Computed values

| Crystal | Symmetry | Functional | Result |
|---|---|---|---|
| CsTlO2 | #166 | DFT (r2SCAN) | O 2p orbital occupancy per atom 5.0; centroid of the occupied O 2p PDOS (E_VBM = 0) -1.32 eV |
| ScTi4Fe5 | #123 | DFT (r2SCAN) | interband contribution to ε_2 at 0.5 eV 9.2; interband contribution to ε_2 at 0.75 eV 4.4; interband contribution to ε_2 at 1 eV 11; interband contribution to ε_2 at 1.25 eV 19; interband contribution to ε_2 at 1.5 eV 23; interband contribution to ε_2 at 2 eV 34 |